DFT results

formula & theory & binding energy of the lowest singlet exciton by the Bethe-Salpeter equation [eV] & height of the lowest singlet exciton above the lowest triplet [meV] & best-polarised oscillator strength of the first bright exciton [per nm³] & total oscillator strength of the first bright exciton [per nm³] & separation of the lowest singlet from the first that isn't dark [meV] & separation of the first bright exciton from the lowest singlet [meV] \\
\hline
melilite-type Ba$_{2}$ZnGe$_{2}$O$_{7}$ & the Bethe-Salpeter equation (on r²SCAN's bands) & 0.676 & 269.9 & 2.5 & 1.65 & 69 & 69 \\